Simulation summary

According to r2SCAN+rVV10, MgCoCuZn2As3 (P-3m1) has a ρ of 5.85 g cm⁻³, an E_hull (compound itself excluded from the hull) of 186 meV per atom, a cohesive energy of 3.09 eV atom⁻¹ and a Fermi-level density of states of 0.28 per eV per atom.
According to DFT (r2SCAN), Pt2GaB2 (P63/mmc) has a formation energy per atom of -0.1 eV atom⁻¹.
At the r2SCAN+rVV10 level, Pr2Cd3Sb4 (Pm) (no spin) shows a formation energy per atom of -0.6 eV atom⁻¹.
At the DFT (r2SCAN) level, the Mn2Be(321) surface (I4/mcm) shows an electron work function of 4.1 eV.